Task: estimate the DFT (PBEsol) result for In substituting for Ba in BaSnO2 in P4mm (12.5% In) (remark: doubtful).
Answer: total spin magnetic moment of the cell 0.082 μ_B and maximum local spin moment 0.016 μ_B